| formula | symmetry | system | method | remark | result |
|---|---|---|---|---|---|
| cubic diamond (carbon) | - | complex formed by substitutional magnesium and substitutional sulfur, charge +1, spin 1/2, about C3v symmetry, nucleus: Mg with 9 C at 1.82 to 2.24 Å and 1 S at 2.16 Å, part of the defect, 1.82 Å from the atom with the most spin | PBEsol on HSE06 geometries | - | e²qQ/h for ²⁵Mg 24.1 MHz; atomic spin population (Voronoi partitioning) 0.053 electrons |
| 4H-SiC | P63mc | Mg on Si's site next to O on C's site, 4H polytype, charge +1, spin 1/2, on the hexagonal site of C and the quasi-cubic site of Si, about C1 symmetry, nucleus: Mg with 3 C at 2.05 to 2.16 Å and 1 O at 2.09 Å, part of the defect, 2.16 Å from the atom with the most spin | HSE06 | - | e²qQ/h for ²⁵Mg -17.4 MHz; quadrupolar asymmetry parameter η_Q 0.38; atomic spin population (Voronoi partitioning) 0.054 electrons; net s-electron spin within the atom's projector augmented-wave sphere -0.003 electrons; N_p↑ − N_p↓ in the atom's PAW sphere 0.018 electrons; N_d↑ − N_d↓ in the atom's PAW sphere 0.006 electrons |
| HZO | #7 | complex formed by magnesium incorporated on the hafnium sublattice and an oxygen monovacancy, polar orthorhombic phase, Hf and Zr in alternate (001) planes, charge -1, spin 1/2, on the O site with 2 Hf and 1 Zr at a mean 2.11 Å, about C1 symmetry, nucleus: Mg with 5 O at 2.09 to 2.19 Å, part of the defect, 3.97 Å from the atom with the most spin | HSE06 | - | e²qQ/h for ²⁵Mg -7.55 MHz; quadrupolar asymmetry parameter η_Q 0.80; atomic spin population (Voronoi partitioning) 0.112 electrons; net s-electron spin within the atom's projector augmented-wave sphere 0.005 electrons; N_p↑ − N_p↓ in the atom's PAW sphere 0.004 electrons; N_d↑ − N_d↓ in the atom's PAW sphere 0.001 electrons |
| rocksalt magnesia | - | complex formed by fluorine incorporated on the oxygen sublattice and a magnesium monovacancy, charge +1, spin 1, about Cs symmetry, nucleus: Mg with 6 O at 2.00 to 2.24 Å, 4.8 Å from the atom with the most spin | r2SCAN on HSE06 geometries | HSE06, which gave the structure, may spread the hole too far | e²qQ/h for ²⁵Mg 3.14 MHz; atomic spin population (Voronoi partitioning) 0.004 electrons |
| theta-aluminium oxide | - | complex formed by magnesium incorporated on the aluminum sublattice and nitrogen incorporated on the oxygen sublattice, charge +1, spin 1/2, on the O site with 3 Al at a mean 1.83 Å and the Al site with 6 O at a mean 1.93 Å, about C1 symmetry, nucleus: Mg with 5 O at 1.94 to 2.08 Å, part of the defect, 2.75 Å from the atom with the most spin | HSE06 | - | e²qQ/h for ²⁵Mg 15.4 MHz; quadrupolar asymmetry parameter η_Q 0.36; atomic spin population (Voronoi partitioning) 0.009 electrons; N_p↑ − N_p↓ in the atom's PAW sphere 0.001 electrons; N_d↑ − N_d↓ in the atom's PAW sphere 0.001 electrons |
| BN | F-43m | Mg on B's site next to Mg on B's site, charge -1, spin 1/2, about C2v symmetry, nucleus: Mg with 4 N at 1.82 to 1.86 Å, part of the defect, 1.86 Å from the atom with the most spin, mean of 2 alike | r2SCAN on HSE06 geometries | - | e²qQ/h for ²⁵Mg 16.1 MHz; atomic spin population (Voronoi partitioning) 0.015 electrons |
| low quartz (silicon dioxide) | - | complex formed by gallium incorporated on the silicon sublattice and magnesium incorporated on the silicon sublattice, charge 0, spin 1/2, about C1 symmetry, nucleus: Mg with 4 O at 1.83 to 2.27 Å, part of the defect, 2.13 Å from the atom with the most spin | DD-PBE0 on HSE06 geometries | - | e²qQ/h for ²⁵Mg -24.4 MHz; atomic spin population (Voronoi partitioning) -0.003 electrons |
| beta-silicon nitride | - | complex formed by magnesium incorporated on the silicon sublattice and antisite silicon on the nitrogen sublattice, charge -2, spin 1/2, on the N site with 3 Si at a mean 1.74 Å, about Cs symmetry, nucleus: Mg with 4 N at 1.89 to 2.29 Å and 1 Si at 2.46 Å, part of the defect, 2.46 Å from the atom with the most spin | PBEsol on HSE06 geometries | - | e²qQ/h for ²⁵Mg 20.1 MHz; atomic spin population (Voronoi partitioning) 0.099 electrons |
| rutile (titania) | - | complex formed by magnesium incorporated on the titanium sublattice and an oxygen monovacancy, charge -1, spin 1/2, about C1 symmetry, nucleus: Mg with 5 O at 1.95 to 2.04 Å, part of the defect, 3.38 Å from the atom with the most spin | PBEsol on HSE06 geometries | - | e²qQ/h for ²⁵Mg 10.8 MHz; atomic spin population (Voronoi partitioning) 0.000 electrons |